Computed values

compound & system & method & remark & result \\
\hline
Li/Zr co-doped rocksalt GaN with 12.5% Li and 25% Zr on the cation sites & stress-free, Ga$_{30}$Zr$_{12}$Li$_{6}$N$_{48}$ SQS supercell, one configuration & GGA-PBEsol & not checked against measurements & unit-cell edge length a 4.403 angstrom \\
rock salt AlN with Mg on 8.33% of the cation sites and Ge on 8.33% of the cation sites & stress-free, one quasi-random Al40Mg4Ge4N48 cell & r²SCAN+rVV10 & not checked against measurements & unit-cell edge length a 4.066 angstrom \\
polar orthorhombic (Pca21) Hf$_{0.75}$Zr$_{0.25}$O$_{2}$ with Si on 3.12% of the cation sites & stress-free, Hf$_{23}$Zr$_{8}$SiO$_{64}$ SQS supercell, one configuration & GGA-PBEsol & not checked against measurements & unit-cell edge length a 5.249 angstrom; b-axis lattice parameter 5.010 angstrom; cell length c 5.037 angstrom \\
Ga/Lu co-doped rocksalt AlN with 8.33% Ga and 8.33% Lu on the cation sites & stress-free, Al$_{40}$Ga$_{4}$Lu$_{4}$N$_{48}$ SQS supercell, one configuration & GGA-PBEsol & not checked against measurements & unit-cell edge length a 4.136 angstrom \\
Zn-Ti co-doped h-BN-like AlN (8.33% Zn, 8.33% Ti of cation sites), constrained to be planar & wz (0001) in-plane lattice, ε$_{∥}$ = +1%, 1 SQS, Al$_{40}$Zn$_{4}$Ti$_{4}$N$_{48}$ & r²SCAN & not checked against measurements & unit-cell edge length a 3.173 angstrom; cell length c 4.421 angstrom \\
Mg-Ti co-doped h-BN-like AlN (16.7% Mg, 16.7% Ti of cation sites), constrained to be planar & wz (0001) in-plane lattice, ε$_{∥}$ = +2%, 1 SQS, Al$_{32}$Mg$_{8}$Ti$_{8}$N$_{48}$ & LDA & not checked against measurements & unit-cell edge length a 3.232 angstrom; cell length c 4.268 angstrom \\
Li/Y co-doped rocksalt ZnO with 8.33% Li and 8.33% Y on the cation sites & stress-free, Zn$_{40}$Li$_{4}$Y$_{4}$O$_{48}$ SQS supercell, one configuration & r²SCAN+rVV10 & not checked against measurements & unit-cell edge length a 4.304 angstrom \\
polar orthorhombic (Pca21) Hf0.5Zr0.5O2 with Y on 6.25% of the cation sites and H on 3.12% of the anion sites & stress-free, one quasi-random Hf15Zr15Y2O62H2 cell & HSE06 & not checked against measurements & unit-cell edge length a 5.263 angstrom; b-axis lattice parameter 5.059 angstrom; cell length c 5.092 angstrom \\
Ca-Nb co-doped h-BN-like GaN (25% Ca, 12.5% Nb of cation sites), constrained to be planar & stress-free, Ga$_{30}$Ca$_{12}$Nb$_{6}$N$_{48}$ SQS supercell, one configuration & r²SCAN & not checked against measurements & unit-cell edge length a 3.548 angstrom; cell length c 4.637 angstrom \\
wurtzite-phase Al$_{0.67}$Sc$_{0.33}$N in which arsenic occupies 8.33% of the anion positions & stress-free, Al$_{32}$Sc$_{16}$N$_{44}$As$_{4}$ SQS supercell, one configuration & r²SCAN & not checked against measurements & unit-cell edge length a 3.326 angstrom; cell length c 5.136 angstrom \\
rock-salt MgO with 2 Al for Mg and 2 Li for Mg in 16 formula units & lowest arrangement found, stress-free, space group P4/mmm, pseudocubic axes a ≤ b ≤ c & r²SCAN+rVV10 & not checked against measurements & unit-cell edge length a 4.121 angstrom; unit cell parameter b 4.158 angstrom; unit-cell dimension c 4.158 angstrom; formula unit volume V$_{fu}$ 17.81 Å^3 \\
zinc blende AlN with Ga on 12.5% of the cation sites and La on 12.5% of the cation sites & stress-free, one quasi-random Al36Ga6La6N48 cell & r²SCAN & not checked against measurements & unit-cell edge length a 4.532 angstrom \\
rock salt Al0.67Sc0.33N with Hf on 2.08% of the cation sites and C on 2.08% of the anion sites & stress-free, one quasi-random Al31Sc16HfCN47 cell & LDA & not checked against measurements & unit-cell edge length a 4.193 angstrom \\
Li/B co-doped rocksalt ZnO with 4.17% Li and 4.17% B on the cation sites & stress-free, Zn$_{44}$Li$_{2}$B$_{2}$O$_{48}$ SQS supercell, one configuration & GGA-PBEsol & not checked against measurements & unit-cell edge length a 4.265 angstrom \\
layered hexagonal (held flat) AlN with P on 4.17% of the anion sites & fully relaxed Al$_{48}$P$_{2}$N$_{46}$ supercell & GGA-PBEsol & not checked against measurements & unit-cell edge length a 3.324 angstrom; cell length c 4.244 angstrom \\
ZB AlN containing 6.25% magnesium and 2.08% molybdenum (cation basis) & stress-free, Al$_{44}$Mg$_{3}$MoN$_{48}$ SQS supercell, one configuration & LDA & not checked against measurements & unit-cell edge length a 4.369 angstrom \\
ZB GaN containing 8.33% calcium and 4.17% niobium (cation basis) & stress-free, Ga$_{42}$Ca$_{4}$Nb$_{2}$N$_{48}$ SQS supercell, one configuration & r²SCAN & not checked against measurements & unit-cell edge length a 4.576 angstrom \\
perovskite SrHfO3 with 2 Bi for Sr and 1 Sr vacancy in 8 formula units & lowest arrangement found, stress-free, space group Pm, pseudocubic axes a ≤ b ≤ c & LDA & not checked against measurements & unit-cell edge length a 4.023 angstrom; unit cell parameter b 4.026 angstrom; unit-cell dimension c 4.046 angstrom; formula unit volume V$_{fu}$ 65.52 Å^3; average bond angle at the anions bridging octahedra 154.3 °; max. cell-angle deviation from 90° 0.3 ° \\
Zn-Si co-doped h-BN-like Al$_{0.75}$Sc$_{0.25}$N (4.17% Zn, 4.17% Si of cation sites), constrained to be planar & stress-free, Al$_{32}$Sc$_{12}$Si$_{2}$Zn$_{2}$N$_{48}$ SQS supercell, one configuration & r²SCAN & not checked against measurements & unit-cell edge length a 3.395 angstrom; cell length c 4.266 angstrom \\
wurtzite-structure AlN containing 8.33 at.% indium and 8.33 at.% gadolinium relative to total cations & stress-free, Al$_{40}$In$_{4}$Gd$_{4}$N$_{48}$ SQS supercell, one configuration & GGA-PBEsol & not checked against measurements & unit-cell edge length a 3.206 angstrom; cell length c 5.111 angstrom \\
rutile-phase TiO$_{2}$ with 1 substitutional S on the O sublattice per 16-formula-unit supercell & stress-free, space group Fmm2, the ideal rutile cell's axes a ≤ b & GGA-PBEsol & not checked against measurements; the rutile cell can't hold a distortion that may lower it & unit-cell edge length a 4.649 angstrom; unit cell parameter b 4.649 angstrom; unit-cell dimension c 2.952 angstrom; formula unit volume V$_{fu}$ 31.90 Å^3; max. cell-angle deviation from 90° 1.9 ° \\
Ca-Hf co-doped h-BN-like AlN (16.7% Ca, 16.7% Hf of cation sites), constrained to be planar & wz (0001) in-plane lattice, ε$_{∥}$ = 0%, 1 SQS, Al$_{32}$Ca$_{8}$Hf$_{8}$N$_{48}$ & LDA & not checked against measurements & unit-cell edge length a 3.277 angstrom; cell length c 4.555 angstrom \\
Li-Hf co-doped h-BN-like AlN (4.17% Li, 8.33% Hf of cation sites), constrained to be planar & stress-free, Al$_{42}$Hf$_{4}$Li$_{2}$N$_{48}$ SQS supercell, one configuration & GGA-PBEsol & not checked against measurements & unit-cell edge length a 3.350 angstrom; cell length c 4.189 angstrom \\
zinc blende ZnO with Na on 16.7% of the cation sites and Y on 16.7% of the cation sites & stress-free, one quasi-random Zn32Na8Y8O48 cell & LDA & not checked against measurements & unit-cell edge length a 4.648 angstrom \\
cubic (B1) Al$_{0.67}$Sc$_{0.33}$N with 4.17% cation-site Si and 4.17% anion-site C substitution & stress-free, Al$_{30}$Sc$_{16}$Si$_{2}$C$_{2}$N$_{46}$ SQS supercell, one configuration & r²SCAN & not checked against measurements & unit-cell edge length a 4.221 angstrom \\
perovskite cell of 8 BaTiO$_{3}$ units with co-substitution of 6 Ba by Sr and 6 Ti by Zr & unstressed Cc phase, one quasi-random configuration, a ≤ b ≤ c in the pseudocubic frame & GGA-PBEsol & not checked against measurements & unit-cell edge length a 4.061 angstrom; unit cell parameter b 4.061 angstrom; unit-cell dimension c 4.083 angstrom; formula unit volume V$_{fu}$ 67.33 Å^3 \\
zinc blende ZnS doped with 25% Mg on the cation sites & stress-free, Zn$_{36}$Mg$_{12}$S$_{48}$ SQS supercell, one configuration & r²SCAN+rVV10 & not checked against measurements & unit-cell edge length a 5.438 angstrom \\
layered hexagonal (held flat) GaN with Ca on 12.5% of the cation sites and Sn on 12.5% of the cation sites & stress-free, one quasi-random Ga36Ca6Sn6N48 cell & r²SCAN+rVV10 & not checked against measurements & unit-cell edge length a 3.441 angstrom; cell length c 4.701 angstrom \\
wurtzite ZnO doped with Sc (12.5% of cation sites), charge-compensated by cation vacancies (6.25% of cation sites) & stress-free, Zn$_{39}$Sc$_{6}$O$_{48}$ SQS supercell, one configuration & HSE06 & - & unit-cell edge length a 3.298 angstrom; cell length c 5.139 angstrom \\
anatase TiO2 with 1 Y for Ti and 1 V for Ti in 16 formula units & lowest arrangement found, stress-free, space group P1, the ideal anatase cell's axes a ≤ b & r²SCAN+rVV10 & not checked against measurements & unit-cell edge length a 3.783 angstrom; unit cell parameter b 3.797 angstrom; unit-cell dimension c 9.717 angstrom; formula unit volume V$_{fu}$ 34.89 Å^3; max. cell-angle deviation from 90° 0.5 ° \\
polar orthorhombic (Pca21) Hf$_{0.5}$Zr$_{0.5}$O$_{2}$ with Sn on 6.25% of the cation sites & film orientation (111), -2% biaxial strain, Hf$_{15}$Zr$_{15}$Sn$_{2}$O$_{64}$ simulation cell, one quasi-random structure & r²SCAN & not checked against measurements & unit-cell edge length a 5.223 angstrom; b-axis lattice parameter 5.011 angstrom; cell length c 5.046 angstrom \\
ZB AlN containing 4.17% beryllium and 4.17% silicon (cation basis) & stress-free, Al$_{44}$Be$_{2}$Si$_{2}$N$_{48}$ SQS supercell, one configuration & r²SCAN+rVV10 & not checked against measurements & unit-cell edge length a 4.343 angstrom \\